DFT results

## WNi3 in I4/mmm, (100) surface, 3.5 Å film
DFT-PBEsol results
work function Φ: 5.09 eV